According to LAK on r²SCAN geometries, an O atom (bonded to 4 In; 2.43 Å from the defect) at an O vacancy (charge +2; the missing O was bonded to 3 In and 1 Zn; nearest metals In at 2.1 Å, Zn at 2.2 Å, In at 2.4 Å, In at 2.9 Å and Ga at 3.0 Å) in amorphous InGaZnO4 (remark: such values missed their lab check; a learned potential made the glass) has a NQCC C_Q for ¹⁷O of -2.23 MHz.